DFT results

## Cd2HgSTe2 [Cm, monoclinic]
TASK results
hole eff. mass (directional harmonic avg.): 0.238 m_0

## Y3Ir2CuAl3 [P-62m]
r2SCAN meta-GGA results
phonon-limited in-plane resistivity ρab at 300 K: 59.43 μΩ·cm
ρc (phonon-limited, 300 K): 24.38 μΩ·cm
EPC constant λ: 0.489
mean free path of electrons at 300 K: 5.219 nm

## Pb3MgSeTe3 [Amm2, orthorhombic]
HSE06 hybrid DFT results
calculated Eg: 1.07 eV

## gamma′-TaCo3, +2.4% (111) biaxial strain
PET-MAD-S 1.6 (machine-learned potential) results
lowest zone-center optical phonon frequency (negative if imaginary): 161.5 1/cm